compound	symmetry	case	method	result	lab value
NaLi2InP2 (sodium lithium indium phosphide)	I-42d	-	DFT-r2SCAN	volumetric mass density 2.93 g/cm3; E_compound − E_competing phases 37 meV/atom; cohesive energy 2.86 eV atom⁻¹	-
ordered K0.5Li1.5Au	P4/nmm	non-spin-polarized	DFT-r2SCAN	volumetric mass density 4.78 g/cm3; cohesive energy 2.43 eV atom⁻¹; D(EF) 0.354 per eV per atom	-
elpasolite caesium silver antimony chloride	-	-	DFT-r2SCAN	volumetric mass density 3.83 g/cm3; E_compound − E_competing phases -11 meV/atom; cohesive energy 2.98 eV atom⁻¹	-
Heusler DyPd2Pb	-	-	DFT-r2SCAN	volumetric mass density 12.14 g/cm3; E_compound − E_competing phases 19 meV/atom; D(EF) 0.47 per eV per atom	-
RaSeO4	I4_1/a	-	DFT-PBEsol	volumetric mass density 6.16 g/cm3	-
titanium monophosphide	P6_3/mmc	-	DFT-r2SCAN	volumetric mass density 4.13 g/cm3; cohesive energy 5.30 eV atom⁻¹; D(EF) 0.743 per eV per atom	TiP (hexagonal, P63/mmc): density 4.08 g/cm³ (298 K)
Mg3WN4	Fmm2	-	r²SCAN+rVV10	volumetric mass density 6.31 g/cm3; E_compound − E_competing phases 115 meV/atom; cohesive energy 5.12 eV atom⁻¹	-
TiNF	I41md	-	r²SCAN+D4	volumetric mass density 3.64 g/cm3; E_compound − E_competing phases 180 meV/atom	-